{"compound": "Ta at the Σ11 (332)[1-10] symmetric tilt grain boundary in bcc Mo", "system": "substituting on the most compressed Mo site, one solute atom per 0.93 nm²", "method": "r2SCAN", "remark": "this method missed its lab check", "segregation energy from a substitutional site in bulk Mo (negative if bound) [eV]": 0.15}